Computed values

compound & space group & case & theory & remark & result \\
\hline
BiYO$_3$ & Pnma, #62 & negative charge carriers (e⁻) & r2SCAN with spin–orbit coupling & - & highest power factor over relaxation time (300 K) 18 ×10¹⁰ W/(m K² s); highest power factor over relaxation time (600 K) 32 ×10¹⁰ W/(m K² s); highest power factor over relaxation time (900 K) 37 ×10¹⁰ W/(m K² s) \\
ScAg$_5$F$_8$ & C2, #5 & - & r2SCAN with spin–orbit coupling & The undoped crystal's own electrons and holes change the coefficient by 10 μV/K or more up to 10¹⁹ per cm³ at 900 K, and the second set's often at heavier doping and lower temperature too. Those values, of which some even have their sign reversed, hang on the gap, and on giving electrons and holes the same relaxation time. r2SCAN usually makes a gap too narrow. HSE06 gives these bands a gap of 2.71 eV; The holes are so heavy that they may hop rather than move in bands, which the calculation assumes & undoped carriers of each sign (900 K) 1.4e+17 per cm³ \\
Bi$_2$LuO$_4$Cl & P4/mmm, #123 & holes in the valence band & r2SCAN with spin–orbit coupling & - & Seebeck coefficient at 900 K (doping 1e+18 per cm³) 745 μV/K; Seebeck coefficient at 900 K (doping 1e+19 per cm³) 547 μV/K; Seebeck coefficient at 900 K (doping 1e+20 per cm³) 353 μV/K; Seebeck coefficient at 900 K (doping 1e+21 per cm³) 181 μV/K \\
TiCu$_4$Se$_4$ & I-42m, #121 & holes in the valence band & r2SCAN with spin–orbit coupling & The undoped crystal's own electrons and holes change the coefficient by 10 μV/K or more up to 10¹⁸ per cm³ at 900 K, and the second set's often at heavier doping and lower temperature too. Those values hang on the gap, and on giving electrons and holes the same relaxation time. r2SCAN usually makes a gap too narrow. HSE06 gives these bands a gap of 2.05 eV & Seebeck coefficient at 600 K (doping 1e+18 per cm³) 793 μV/K; Seebeck coefficient at 600 K (doping 1e+19 per cm³) 595 μV/K; Seebeck coefficient at 600 K (doping 1e+20 per cm³) 398 μV/K; Seebeck coefficient at 600 K (doping 1e+21 per cm³) 211 μV/K \\
BaCu6As2 & P4/mmm & - & r2SCAN & has imaginary modes; without LO-TO splitting & highest zone-center phonon 250 cm-1 \\
CsAg3Se2 & C2/m & - & HSE06 with spin–orbit coupling & - & undoped Seebeck coefficient (600 K) -404 μV/K; undoped Seebeck coefficient (900 K) -292 μV/K \\
Tl2TeI6 & P21/c & - & r2SCAN+rVV10 & - & rms displacement at 298 K (I, a) 0.192 Å; rms displacement at 298 K (I, b) 0.190 Å; rms displacement at 298 K (I, c) 0.183 Å \\
SrTlPS$_4$ & Pnma, #62 & - & r2SCAN+rVV10 & - & mean phonon frequency (Tl) 40 cm-1; mean phonon frequency (Sr) 105 cm-1; mean phonon frequency (P) 410 cm-1; mean phonon frequency (S) 229 cm-1 \\
Cd$_2$CaAs$_2$ & P-3m1, #164 & - & HSE06 with spin–orbit coupling & - & undoped Seebeck coefficient (600 K) -492 μV/K; undoped Seebeck coefficient (900 K) -320 μV/K \\
Ti$_2$NdLiO$_6$ & Pmc2$_1$, #26 & at T = 600 K & r2SCAN & - & median free path (heat carriers) 16 nm; median speed (heat carriers) 3.6 km/s; median lifetime (heat carriers) 3.5 ps \\
InLaO$_3$ & Imma, #74 & holes in the valence band & r2SCAN with spin–orbit coupling & - & Seebeck coefficient at 900 K (doping 1e+18 per cm³) 794 μV/K; Seebeck coefficient at 900 K (doping 1e+19 per cm³) 596 μV/K; Seebeck coefficient at 900 K (doping 1e+20 per cm³) 399 μV/K; Seebeck coefficient at 900 K (doping 1e+21 per cm³) 213 μV/K \\
ScCuS$_2$ & P2/m, #10 & - & r2SCAN & - & strongest infrared line 217 cm-1; strongest infrared line's intensity 512 km/mol; total infrared intensity 2165 km/mol; highest polar longitudinal frequency 380 cm-1 \\
Cs$_2$Al$_2$O$_9$P$_2$ & P-1, #2 & - & r2SCAN & - & electronic permittivity 2.40; ionic permittivity 3.76; refractive index 1.55; birefringence 0.015; reflectance below the gap 0.046; electronic polarisability 19.1 Å³ per formula unit \\
delta-LaB$_3$O$_6$ & - & - & r2SCAN & - & nearest neighbours (B–O) 1.44 Å; nearest neighbours (La–O) 2.45 Å \\
wurtzite CdSe & P6$_3$mc, #186 & holes in the valence band & r2SCAN with spin–orbit coupling & The undoped crystal's own electrons and holes change the coefficient by 10 μV/K or more up to 10¹⁸ per cm³ at 900 K, and the second set's often at heavier doping and lower temperature too. Those values hang on the gap, and on giving electrons and holes the same relaxation time. r2SCAN usually makes a gap too narrow. HSE06 gives these bands a gap of 1.45 eV & Seebeck coefficient at 600 K (doping 1e+18 per cm³) 612 μV/K; Seebeck coefficient at 600 K (doping 1e+19 per cm³) 415 μV/K; Seebeck coefficient at 600 K (doping 1e+20 per cm³) 225 μV/K; Seebeck coefficient at 600 K (doping 1e+21 per cm³) 90 μV/K \\
SnCrAgS$_3$ & Cmcm, #63 & - & r2SCAN and PBEsol+U & - & electronic permittivity 13.6; ionic permittivity 8.57; refractive index 3.68; birefringence 0.256; reflectance below the gap 0.328; electronic polarisability 24.4 Å³ per formula unit \\
Ca3La3(BO3)5 & P63mc & - & r2SCAN & - & powder d 0.69 pm/V; largest d with pump and harmonic polarised alike 1.64 pm/V; Miller ratio 0.049 pm/V \\
Zr$_3$Ba$_8$Sb$_4$O$_{24}$ & I4/mmm, #139 & - & r2SCAN & - & rms displacement at 298 K (Ba, c) 0.080 Å; rms displacement at 298 K (Ba, perpendicular to c) 0.079 Å; rms displacement at 298 K (Zr, c) 0.055 Å; rms displacement at 298 K (Zr, perpendicular to c) 0.055 Å; rms displacement at 298 K (Sb, c) 0.052 Å; rms displacement at 298 K (Sb, perpendicular to c) 0.052 Å \\
La$_3$Si$_6$N$_{11}$ & P4bm, #100 & - & r2SCAN & without LO-TO splitting & highest zone-center phonon 1144 cm-1 \\
CrSbO$_5$ & C2/c, #15 & at T = 600 K & r2SCAN+U & - & frequency below which heat is carried (50%) 63 cm-1; frequency below which heat is carried (90%) 182 cm-1 \\
SrCaMgSbP & Cmc21 & - & r2SCAN+rVV10 and r2SCAN & signs depend on the cell's orientation & piezoelectric strain coefficient (d15) -0.7 pC/N; piezoelectric strain coefficient (d24) 16.7 pC/N; piezoelectric strain coefficient (d31) -4.8 pC/N; piezoelectric strain coefficient (d32) 13.2 pC/N; piezoelectric strain coefficient (d33) -5.0 pC/N \\
WC-type RuB & - & at T = 600 K & r2SCAN & - & frequency below which heat is carried (50%) 183 cm-1; frequency below which heat is carried (90%) 250 cm-1 \\
Ca$_3$P$_4$ & Fdd2, #43 & - & r2SCAN with spin–orbit coupling & The undoped crystal's own electrons and holes change the coefficient by 10 μV/K or more up to 10¹⁹ per cm³ at 900 K, and the second set's often at heavier doping and lower temperature too. Those values hang on the gap, and on giving electrons and holes the same relaxation time. r2SCAN usually makes a gap too narrow. HSE06 gives these bands a gap of 1.47 eV & undoped Seebeck coefficient with scattering by density of states (600 K) -780 μV/K; undoped Seebeck coefficient with scattering by density of states (900 K) -515 μV/K \\
CuAl3P2Se2 & P-4m2 & - & HSE06 with spin–orbit coupling & - & undoped Seebeck coefficient (a, 900 K) -482 μV/K; undoped Seebeck coefficient (c, 900 K) -740 μV/K \\
Ti$_3$O$_3$N$_2$ & Cm, #8 & - & r2SCAN & signs depend on the cell's orientation & piezoelectric strain coefficient (d31) -0.2 pC/N; piezoelectric strain coefficient (d32) -0.2 pC/N; piezoelectric strain coefficient (d33) 3.6 pC/N; piezoelectric strain coefficient (d35) 0.6 pC/N \\
LaTaO4 & C2/c & - & r2SCAN & - & highest phonon frequency 820 cm-1; highest longitudinal phonon frequency at gamma 820 cm-1; mean phonon frequency 341 cm-1; Debye temperature of the mean phonon frequency 654 K; widest phonon gap 26 cm-1; zero point energy 63.4 meV/atom \\
Ag$_2$SrGeSeS$_3$ & P1, #1 & holes in the valence band & HSE06 with spin–orbit coupling & - & highest power factor over relaxation time (300 K) 2.9 ×10¹⁰ W/(m K² s); highest power factor over relaxation time (600 K) 8.0 ×10¹⁰ W/(m K² s); highest power factor over relaxation time (900 K) 14 ×10¹⁰ W/(m K² s) \\
pyrite-type SnO$_2$ & Pa-3, #205 & holes in the valence band & PBEsol on HSE06 bands & At their thermal speed the carriers would travel less than 0.5 nm between collisions, so transport in bands, which the calculation assumes, doesn't hold & density of states mass of all valleys at 300 K 14 m_e; effective density of states at 300 K 130 ×10¹⁹ per cm³; modelled Seebeck coefficient at 1e18 per cm3 at 300 K 760 μV/K; modelled highest power factor at 300 K 9.8 μW/(cm K²); electronic permittivity 4.70; static permittivity 24.8 \\
Al2SiSe & I-42d & - & r2SCAN & - & largest shear thickness coupling k2 1.0 %; largest clamped film e31f 0.21 C/m²; largest harvesting figure 0.44 GPa \\
ZrBiAgS$_4$ & Imma, #74 & - & r2SCAN & - & rms displacement along one axis at 298 K (Ag) 0.141 Å; rms displacement along one axis at 298 K (Bi) 0.112 Å; rms displacement along one axis at 298 K (Zr) 0.102 Å; rms displacement along one axis at 298 K (S) 0.103 Å \\
C15b Be$_5$Au & - & - & r2SCAN & - & mean on site force constant (Au) 129 N/m; mean on site force constant (Be) 127 N/m \\
FeSn2 & I4/mcm & - & r2SCAN & - & magnetic moment 0.00 μB/atom \\